hybrid DFT (HSE06) predicts that Sc4Au2TlCd (space group P4/mmm) (2/2 SL) has an electronic DOS in a window of about ±0.4 eV centered on the Fermi energy of 0.501 states/eV per atom. DFT-PBEsol predicts that LuScMn2Ru2Si2Ge2 (space group P2) (2 + 2 superlattice) has an electronic DOS in a window of about ±0.4 eV centered on the Fermi energy of 0.493 states/eV per atom, a spin polarization near the Fermi level of -8.92 % and a largest local spin magnetic moment μ_spin of 2.587 μ_B. rVV10 gives ZrSnS2TeSe (space group Cc) (1/1 SL) an electronic DOS in a window of about ±0.4 eV centered on the Fermi energy of 0.241 states/eV per atom. DFT (LDA) predicts that AlTe (space group P6_3/mmc) has an electronic DOS in a window of about ±0.4 eV centered on the Fermi energy of 0.320 states/eV per atom. DFT (LDA) gives Ni3Pt (space group I4/mmm) an electronic DOS in a window of about ±0.4 eV centered on the Fermi energy of 1.538 states/eV per atom, a spin polarization near the Fermi level of -40.59 %, a largest local spin magnetic moment μ_spin of 0.634 μ_B, a magnetocrystalline anisotropy per atom (positive favours an easy axis over an easy plane) of 0.198 meV per atom, a magnetocrystalline anisotropy constant K (K > 0 for an easy axis) of 2.809 MJ/m³ and an orbital magnetic moment of the most magnetic element of 0.024 μ_B. DFT-PBEsol predicts that LaAg2Al2 (space group I4/mmm) has an electronic DOS in a window of about ±0.4 eV centered on the Fermi energy of 0.641 states/eV per atom. DFT-PBEsol gives D022 TaAl3 (space group I4/mmm) an electronic DOS in a window of about ±0.4 eV centered on the Fermi energy of 0.193 states/eV per atom. DFT (LDA) predicts that VMoC2 (space group P3m1) (2/2 SL) has an electronic DOS in a window of about ±0.4 eV centered on the Fermi energy of 0.635 states/eV per atom. vdW-DF-cx gives α-VIr (space group Cmmm) an electronic DOS in a window of about ±0.4 eV centered on the Fermi energy of 0.754 states/eV per atom. hybrid DFT (HSE06) predicts that MgPtGa (space group P63/mmc) has an electronic DOS in a window of about ±0.4 eV centered on the Fermi energy of 0.252 states/eV per atom. DFT (r2SCAN) predicts that WC2 (space group R-3m) has an electronic DOS in a window of about ±0.4 eV centered on the Fermi energy of 0.276 states/eV per atom. DFT-PBEsol gives MnFeNi4Si2 (space group P4/mmm) an electronic DOS in a window of about ±0.4 eV centered on the Fermi energy of 0.814 states/eV per atom, a spin polarization near the Fermi level of -36.05 % and a largest local spin magnetic moment μ_spin of 2.895 μ_B.